Computed values

compound & symmetry & case & theory & workfunction [eV] \\
\hline
BaPdGe$_{2}$ & #166 & (10-10) face, 12.4 Å film & r²SCAN & 3.40 \\
Nb4Rh & R-3m & (0001) surface, 13.8 Å film & GGA-PBEsol & 3.92 \\
TaNiSi & #189 & (10-10) face, 21.2 Å film & r²SCAN & 3.92 \\
Ir$_{2}$ZnGa & #123 & (110) face, 10.6 Å film & TM & 5.06 \\
ScAg2Zn & P4mm & (110) surface, 4.7 Å film & GGA-PBEsol & 4.00 \\
HfPdZn$_{2}$ & #216 & (110) face, 4.4 Å film & r²SCAN & 4.29 \\
Ta$_{2}$MoGe$_{2}$Si$_{4}$ & #5 & (001) face, 6.6 Å film & r2SCAN+SOC & 4.13 \\
Ta$_{2}$Rh$_{2}$In & - & thin (001)-oriented layer, about 8 Å thick (on the ordered crystal's own axes), with Mo for the outermost Ta & r²SCAN & 4.29 \\